Simulation summary

When the (0001) surface of corundum-type In2O3 (R-3c) (12.3 Å film) is calculated with DFT (PBEsol), the specific surface energy is 1.27 J/m^2.
We ran PET-OMAD-S (machine-learned potential) on the (010) facet of Al5As6In (No. 8) (6.1 Å film) and found that its specific surface energy is 0.79 J/m^2.
When the (100) facet of Ga2S3 (gallium(III) sulfide) (No. 44) (9.1 Å film) is calculated with SCAN (remark: doubtful: it includes the strain energy of another functional's geometry), the specific surface energy is 0.48 J/m^2.
We ran DFT (PBEsol) on the (11-20) facet of wurtzite aluminum antimonide (13.1 Å film) and found that its specific surface energy is 0.57 J/m^2.
We ran vdW-DF-C09 on the (10-10) facet of L1₁-ordered CuPt (3.9 Å film) (remark: doubtful: it includes the strain energy of another functional's geometry) and found that its specific surface energy is 2.47 J/m^2.
When the (001) facet of rock-salt calcium selenide (No. 225) (8.8 Å film) is calculated with SevenNet-0 (machine-learned potential), the specific surface energy is 0.32 J/m^2.
We ran PET-OMAD-S (machine-learned potential) on the (010) facet of PbS2Zn (No. 8) (3.7 Å film) and found that its specific surface energy is 0.09 J/m^2.
We ran PET-MAD-S 1.6 (machine-learned potential) on the (010) facet of Pb3Se2Te (No. 12) (13.4 Å film) and found that its specific surface energy is 0.28 J/m^2.
We ran DFT (PBEsol) on the (010) facet of ordered Sb2Se1.5Te1.5 (No. 12) (4.1 Å film) and found that its specific surface energy is 0.23 J/m^2.
We ran MACE-MPA-0 (machine-learned potential) on the (010) surface of Al2GaAs3 (Imm2) (18.3 Å film) and found that its specific surface energy is 0.66 J/m^2.
We ran DFT (LDA) on the (11-20) facet of ordered Ga0.6In0.4Sb (No. 160) (8.9 Å film) (remark: doubtful: it includes the strain energy of another functional's geometry) and found that its specific surface energy is 0.57 J/m^2.
We ran DFT (LDA) on the (10-10) facet of δ′-niobium nitride (10.1 Å film) (remark: doubtful: it includes the strain energy of another functional's geometry) and found that its specific surface energy is 2.40 J/m^2.